Crystal; Space group; Theory; Remark; Enthalpy of mixing ΔH_mix from the I4/m end members Ag5F4Br and Na5F4Br [meV per atom]
Na3Ag2F4Br; Cm; r2SCAN+D3(BJ); doubtful: the cell and its end members may not have kept one structure; 15.21